Computed values

Compound  Symmetry  System  Functional  Remark  Result
huntite-type LaFe₃B₄O₁₂  -  S_O (site 3 of 3), S doping level: 4.17%  r2SCAN+rVV10  not the ground state  total magnetization of the cell 30 Bohr magnetons; largest local magnetic moment (spin contribution) 4.089 Bohr magnetons
MgZn₃Si₂O₈  C2  neutral V_Si, 28-atom simulation cell  mTASK  -  total magnetization of the cell 4 Bohr magnetons; largest local magnetic moment (spin contribution) 0.800 Bohr magnetons
TiSi₂C₃  Cm  neutral V_C (site 2 of 6), 48-atom simulation cell  LDA  doubtful: the moment doesn't fit the electron count, so bands are partly filled on this k-mesh  total magnetization of the cell 1.778 Bohr magnetons; largest local magnetic moment (spin contribution) 0.447 Bohr magnetons
ZrGe₂O₆  C2/c  Sc_Zr, 1 of 4 replaced  rev-vdW-DF2  -  total magnetization of the cell 1 Bohr magnetons; largest local magnetic moment (spin contribution) 0.200 Bohr magnetons
RbCrS2O8  P-3  N substituting for O (4-fold site), 1 in 24  EV93  doubtful: the moment doesn't fit the electron count, so bands are partly filled on this k-mesh  total magnetization of the cell 9.662 Bohr magnetons; largest local magnetic moment (spin contribution) 2.792 Bohr magnetons
alpha-V₂O₅  -  Ru_V, 1 of 8 replaced  optB88-vdW  -  total magnetization of the cell 1 Bohr magnetons; largest local magnetic moment (spin contribution) 0.498 Bohr magnetons
Li₂BF₅  Fddd  Si_B, 1 of 4 replaced  WC  -  total magnetization of the cell 1 Bohr magnetons; largest local magnetic moment (spin contribution) 0.613 Bohr magnetons
diamond cubic Si  Fd-3m  Cl substituting for Si, 1 in 32  GGA-PBEsol  doubtful  total magnetization of the cell 0.330 Bohr magnetons; largest local magnetic moment (spin contribution) 0.025 Bohr magnetons
rock-salt CaO  Fm3̄m  Re_Ca, 1 of 16 replaced  TASK  -  total magnetization of the cell 1 Bohr magnetons; largest local magnetic moment (spin contribution) 0.968 Bohr magnetons
MgCdZnSe3  Imm2  Fe substituting for Zn, 1 in 5  GGA-PBEsol  -  total magnetization of the cell 4 Bohr magnetons; largest local magnetic moment (spin contribution) 3.233 Bohr magnetons
ordered Ge₀.₈Si₀.₂  I4₁/amd  neutral V_Si, 50-atom simulation cell  LDA  doubtful  total magnetization of the cell 0.000 Bohr magnetons
W₃MoS₅Te₃  P3m1  neutral V_S (site 1 of 5), 36-atom simulation cell  MS1  doubtful  total magnetization of the cell 0.113 Bohr magnetons; largest local magnetic moment (spin contribution) 0.039 Bohr magnetons
Y₂MnNi₃Ga₄  P4̄m2  neutral V_Ga (site 2 of 3), 30-atom simulation cell  GGA-PBEsol  doubtful  total magnetization of the cell 8.133 Bohr magnetons
Li3NbO4  I-43m  Zn substituting for Li, 1 in 12  GGA-PBEsol  -  total magnetization of the cell 1 Bohr magnetons; largest local magnetic moment (spin contribution) 0.257 Bohr magnetons
CaMnP₂O₇  P1̄  Cl_O (site 7 of 7), 1 of 28 replaced  r²SCAN  -  total magnetization of the cell 19 Bohr magnetons; largest local magnetic moment (spin contribution) 4.582 Bohr magnetons
RbCuO  I4/mmm  Ba_Rb, 1 of 12 replaced  r²SCAN  doubtful: the moment doesn't fit the electron count, so bands are partly filled on this k-mesh  total magnetization of the cell 0.630 Bohr magnetons; largest local magnetic moment (spin contribution) 0.018 Bohr magnetons